Simulation summary

crystal	space group	system	theory	result
Sn3HfS6Se2	Cm, no. 8	-	PBEsol	ΔHf -0.7 eV atom⁻¹
RhMgGe3	I4mm, no. 107	-	PBEsol	product of resistivity and electron mean free path along the c direction 33.35 10⁻¹⁶ Ω m²
Cr2HfZrN4	Cmmm	-	PBE	density of states within about 0.2 eV of the Fermi energy 0.360 states/eV per atom; spin polarisation near the Fermi level 22.27 %; highest spin moment of any atom 2.765 μB
ZnMg5O6	C2/m, no. 12	biaxially strained by +0.75% in the (010) plane	rigid-ion Morse (force field)	energy difference ΔE with respect to the unstrained lattice 1.151 meV/atom; mean biaxial stress (tension positive) 2.550 GPa